Simulation summary

At the PET-OMAD-S (machine-learned potential) level, Pt8SiGe3 (space group P4/mmm, No. 123) shows an elastic Debye temperature of 250.5 K. At the PET-MAD-S 1.6 (machine-learned potential) level, LiInW2O6 (space group Fm-3m) shows an elastic Debye temperature of 510.4 K. According to SevenNet-0 (machine-learned potential), HfZrS2O2 (space group Cmmm, No. 65) has an elastic Debye temperature of 375.6 K. According to PBEsol, FeTi2S2Se2 (space group C2/m, No. 12) has an elastic Debye temperature of 500.5 K. At the MACE-MPA-0 (machine-learned potential) level, Sc3AlN4 (space group Pm-3m, No. 221) shows an elastic Debye temperature of 918.0 K. At the r2SCAN level, ZnCdO2 (space group P-4m2, No. 115) shows an elastic Debye temperature of 281.1 K. At the PET-OMAD-S (machine-learned potential) level, Pd2Pt2SiGe3 (space group I4mm) shows an elastic Debye temperature of 258.6 K. At the PBEsol level, MgCd3SSe3 (space group R3m, No. 160) shows an elastic Debye temperature of 200.7 K.